Calculations on Sn5Si7 (Cm) with PBEsol yield a volume of 27 Å³ per atom.
Calculations on Ga₆PAs₄Sb (P3m1) with GFN1-xTB (tight binding) yield a volume of 25 Å³ per atom.